Simulation summary

## LiIn5Cl6 (C2/m)
r2SCAN with spin–orbit coupling results
valence spin splitting: 0.00 meV
valence spin splitting coefficient α: 0.00 eV Å
conduction spin splitting: 0.00 meV
conduction spin splitting coefficient α: 0.00 eV Å

## Rb2CeCl8 (C2/m)
r2SCAN with spin–orbit coupling results
valence spin splitting: 0.00 meV
valence spin splitting coefficient α: 0.00 eV Å
conduction spin splitting: 0.00 meV
conduction spin splitting coefficient α: 0.00 eV Å

## LiTa3Rh4Sb4 (I-42m)
r2SCAN with spin–orbit coupling results
valence spin splitting: 6 meV
valence spin splitting coefficient α: 0.19 eV Å
conduction spin splitting: 0.00 meV
conduction spin splitting coefficient α: 0.09 eV Å

## NASICON-type CsHf2(PO4)3
r2SCAN with spin–orbit coupling results
valence spin splitting: 0.00 meV
valence spin splitting coefficient α: 0.00 eV Å
conduction spin splitting: 0.00 meV
conduction spin splitting coefficient α: 0.00 eV Å

## KAsF6 (R-3)
r2SCAN with spin–orbit coupling results
valence spin splitting: 0.00 meV
valence spin splitting coefficient α: 0.00 eV Å
conduction spin splitting: 0.00 meV
conduction spin splitting coefficient α: 0.00 eV Å

## K3CaMg2F9 (P-3m1)
r2SCAN with spin–orbit coupling results
valence spin splitting: 0.00 meV
valence spin splitting coefficient α: 0.00 eV Å
conduction spin splitting: 0.00 meV
conduction spin splitting coefficient α: 0.00 eV Å

## CaCl2F2 (C2/m)
r2SCAN with spin–orbit coupling results
valence spin splitting: 0.00 meV
valence spin splitting coefficient α: 0.00 eV Å
conduction spin splitting: 0.00 meV
conduction spin splitting coefficient α: 0.00 eV Å

## ZnBeTe2 (P3m1)
r2SCAN with spin–orbit coupling results
valence spin splitting: 0.00 meV
conduction spin splitting: 5 meV